First-principles data

1. amorphous InGaZnO4 (cooled at 270 K/ps), In atom (bonded to 6 O at 2.10 to 2.30 Å), defect-free, quenched sample 3: r²SCAN with semicore states (remark: such values missed their lab check, which had only other elements; a learned potential made the glass) quadrupole coupling C_Q of ¹¹⁵In -114 MHz